Simulation summary

orthorhombic NiTi(010) slab [#62], 8.1 Å thin film
functional: r²SCAN
near-Fermi-level density of states (DOS, window half-width ≈ 0.2 eV): 1.024 states/eV per atom

rhombohedral ordered Ga0.6Al0.4P0.2Sb0.8 [#160]
functional: r²SCAN+SOC
near-Fermi-level density of states (DOS, window half-width ≈ 0.2 eV): 0.022 states/eV per atom

Ba2Ca3Ag2 [C2/m]
functional: HSE
near-Fermi-level density of states (DOS, window half-width ≈ 0.2 eV): 0.726 states/eV per atom

HfZrMo, (100)-oriented slab, ~8 Å thick, outermost Zr replaced by Nb
functional: r²SCAN
near-Fermi-level density of states (DOS, window half-width ≈ 0.2 eV): 1.174 states/eV per atom